Calculated properties

BaMgIn2Al in I-4m2
functional: r²SCAN
electrons per atom (filled shells, Ba 5p): 6.0
band centre from the Fermi level (filled shells, Ba 5p): -13.84 eV
electrons per atom (filled shells, In 5s): 1.3
band centre from the Fermi level (filled shells, In 5s): -5.82 eV
electrons per atom (filled shells, In 5p): 2.8
band centre from the Fermi level (filled shells, In 5p): -2.13 eV

Ba4PdAu3 in Pmm2
functional: r²SCAN
electrons per atom (filled shells, Ba 5p): 6.0
band centre from the Fermi level (filled shells, Ba 5p): -14.25 eV
electrons per atom (filled shells, Pd 4d): 9.7
band centre from the Fermi level (filled shells, Pd 4d): -2.46 eV
electrons per atom (filled shells, Au 5d): 9.8
band centre from the Fermi level (filled shells, Au 5d): -4.67 eV

orthorhombic Ag4YLa in Cmmm, no. 65
functional: r²SCAN
electrons per atom (filled shells, Ag 4d): 9.7
band centre from the Fermi level (filled shells, Ag 4d): -5.14 eV

orthorhombic NiSc2Si3 in Fmmm, no. 69
functional: r²SCAN
electrons per atom (filled shells, Sc 3d): 1.9
band centre from the Fermi level (filled shells, Sc 3d): -2.21 eV
electrons per atom (filled shells, Ni 3d): 8.9
band centre from the Fermi level (filled shells, Ni 3d): -2.37 eV
electrons per atom (filled shells, Si 3p): 3.2
band centre from the Fermi level (filled shells, Si 3p): -3.81 eV

monoclinic Ga2IrY2 in C2/m, no. 12
functional: r²SCAN
electrons per atom (filled shells, Ga 4p): 2.4
band centre from the Fermi level (filled shells, Ga 4p): -2.33 eV

Sc3PtGa2 in P4/mmm
functional: r²SCAN
electrons per atom (filled shells, Ga 4p): 2.4
band centre from the Fermi level (filled shells, Ga 4p): -2.75 eV

tetragonal InPtY2 in P4/mmm, no. 123
functional: r²SCAN
electrons per atom (filled shells, In 5p): 2.3
band centre from the Fermi level (filled shells, In 5p): -2.09 eV

hexagonal SnRh3CaGe in P-6m2, no. 187
functional: r²SCAN
electrons per atom (filled shells, Ge 4s): 1.4
band centre from the Fermi level (filled shells, Ge 4s): -9.41 eV
electrons per atom (filled shells, Ge 4p): 2.8
band centre from the Fermi level (filled shells, Ge 4p): -3.85 eV

orthorhombic Fe4Hf3Ge4 in Immm, no. 71
functional: r²SCAN
electrons per atom (filled shells, Hf 5d): 3.2
band centre from the Fermi level (filled shells, Hf 5d): -2.74 eV
electrons per atom (filled shells, Fe 3d): 6.8
band centre from the Fermi level (filled shells, Fe 3d): -2.60 eV
electrons per atom (filled shells, Ge 4s): 1.3
band centre from the Fermi level (filled shells, Ge 4s): -9.70 eV

lanarkite-type lead oxymolybdate
functional: r²SCAN
electrons per atom (filled shells, O 2p): 4.8
band centre from the valence band top (filled shells, O 2p): -2.63 eV

La2Mg12Ag7 in P-6
functional: r²SCAN
electrons per atom (filled shells, La 5d): 2.6
band centre from the Fermi level (filled shells, La 5d): -1.52 eV
electrons per atom (filled shells, La 4f): 0.1
band centre from the Fermi level (filled shells, La 4f): -1.36 eV
electrons per atom (filled shells, Ag 4d): 9.9
band centre from the Fermi level (filled shells, Ag 4d): -5.33 eV

triclinic C14H14F6N2O6S2 in P-1, no. 2
functional: r2SCAN+rVV10
electrons per atom (filled shells, N 2p): 3.5
band centre from the valence band top (filled shells, N 2p): -6.24 eV
electrons per atom (filled shells, S 3p): 1.4
band centre from the valence band top (filled shells, S 3p): -5.71 eV
electrons per atom (filled shells, F 2p): 5.1
band centre from the valence band top (filled shells, F 2p): -5.57 eV

orthorhombic lanthanum tantalum oxynitride in Fmmm, no. 69
functional: r²SCAN
electrons per atom (filled shells, O 2p): 4.8
band centre from the valence band top (filled shells, O 2p): -4.78 eV
electrons per atom (filled shells, N 2p): 4.1
band centre from the valence band top (filled shells, N 2p): -2.41 eV

hexagonal RhTiAs in P-62m, no. 189
functional: r²SCAN
electrons per atom (filled shells, As 4p): 3.7
band centre from the Fermi level (filled shells, As 4p): -4.92 eV

Ba6Ag5Bi in Immm
functional: r²SCAN
electrons per atom (filled shells, Ba 5p): 6.0
band centre from the Fermi level (filled shells, Ba 5p): -14.42 eV
electrons per atom (filled shells, Ag 4d): 9.9
band centre from the Fermi level (filled shells, Ag 4d): -4.80 eV
electrons per atom (filled shells, Bi 6s): 1.9
band centre from the Fermi level (filled shells, Bi 6s): -10.43 eV

Zr2Ni3CuAl2 in P3m1
functional: r²SCAN
electrons per atom (filled shells, Zr 4d): 3.1
band centre from the Fermi level (filled shells, Zr 4d): -2.40 eV
electrons per atom (filled shells, Ni 3d): 8.8
band centre from the Fermi level (filled shells, Ni 3d): -2.15 eV
electrons per atom (filled shells, Cu 3d): 9.6
band centre from the Fermi level (filled shells, Cu 3d): -3.69 eV

cubic RuNiMgGe in F-43m, no. 216
functional: r²SCAN
electrons per atom (filled shells, Ni 3d): 9.0
band centre from the Fermi level (filled shells, Ni 3d): -2.36 eV
electrons per atom (filled shells, Ru 4d): 7.9
band centre from the Fermi level (filled shells, Ru 4d): -2.62 eV
electrons per atom (filled shells, Ge 4s): 1.4
band centre from the Fermi level (filled shells, Ge 4s): -10.22 eV

La5Cu4AuAl15 in I4mm
functional: r²SCAN
electrons per atom (filled shells, La 5d): 2.4
band centre from the Fermi level (filled shells, La 5d): -2.09 eV
electrons per atom (filled shells, La 4f): 0.1
band centre from the Fermi level (filled shells, La 4f): -1.64 eV
electrons per atom (filled shells, Cu 3d): 9.7
band centre from the Fermi level (filled shells, Cu 3d): -3.57 eV

tetragonal AgNiMg2 in P4/mmm, no. 123
functional: r²SCAN
electrons per atom (filled shells, Ni 3d): 9.1
band centre from the Fermi level (filled shells, Ni 3d): -1.75 eV
electrons per atom (filled shells, Ag 4d): 9.9
band centre from the Fermi level (filled shells, Ag 4d): -5.37 eV

orthorhombic InNi4Si in Pmc21, no. 26
functional: r²SCAN
electrons per atom (filled shells, Si 3p): 3.0
band centre from the Fermi level (filled shells, Si 3p): -4.72 eV

Pd2AuF8 in C2/m
functional: r²SCAN
electrons per atom (filled shells, Pd 4d): 8.0
band centre from the valence band top (filled shells, Pd 4d): -2.95 eV
electrons per atom (filled shells, Au 5d): 9.0
band centre from the valence band top (filled shells, Au 5d): -2.55 eV
electrons per atom (filled shells, F 2p): 5.5
band centre from the valence band top (filled shells, F 2p): -4.10 eV

monoclinic C11H11NO5Zn in P21, no. 4
functional: r2SCAN+rVV10
electrons per atom (filled shells, N 2p): 3.9
band centre from the valence band top (filled shells, N 2p): -4.91 eV
electrons per atom (filled shells, H 1s): 0.7
band centre from the valence band top (filled shells, H 1s): -5.25 eV
electrons per atom (filled shells, Zn 3d): 9.9
band centre from the valence band top (filled shells, Zn 3d): -4.23 eV

La2Ir3ZnAs4 in P-4m2
functional: r²SCAN
electrons per atom (filled shells, Zn 3d): 9.9
band centre from the Fermi level (filled shells, Zn 3d): -8.02 eV
electrons per atom (filled shells, As 4s): 1.6
band centre from the Fermi level (filled shells, As 4s): -12.04 eV
electrons per atom (filled shells, As 4p): 3.5
band centre from the Fermi level (filled shells, As 4p): -4.51 eV

hexagonal NbTl3F8 in P63mc, no. 186
functional: r²SCAN
electrons per atom (filled shells, Tl 6s): 1.9
band centre from the valence band top (filled shells, Tl 6s): -1.79 eV
electrons per atom (filled shells, Tl 6p): 0.4
band centre from the valence band top (filled shells, Tl 6p): -3.17 eV
electrons per atom (filled shells, Nb 4d): 2.2
band centre from the valence band top (filled shells, Nb 4d): -5.28 eV